Within HSE06//r2SCAN+rVV10, the removal of one surface atom as SiF4(g) on 4H-SiC(0001) terminated by one H per top-layer Si atom, after adsorption of 6.1 HF nm⁻² (surface area of 0.98 nm² per cell) (remark: not checked against measurements; a rebuilt layer, which a real surface needn't reach; an upper bound; on the hexagonally stacked one of this polytype's two terraces) is found to have an energy cost of removal at the easiest site found, with any ligands abstracted from the surface of 2.49 eV.